1. Hf2IClBr4 [Pm, #6]: rVV10 bulk modulus 18 GPa